Ge3Si (space group P3m1)
functional: DFT (r2SCAN)
volume: 22 Å³ per atom

Mg3CdO4 (space group Pmmm), +1.5% uniaxial strain along [100]
functional: PET-MAD-S 1.6+D3(BJ) (machine-learned potential)
volume: 10 Å³ per atom

Sn₃TeSe₅ (space group No. 146)
functional: DFT (LDA)
volume: 26 Å³ per atom

B₅N₂Sb₂As (space group No. 8)
functional: DFT (PBEsol)
volume: 12 Å³ per atom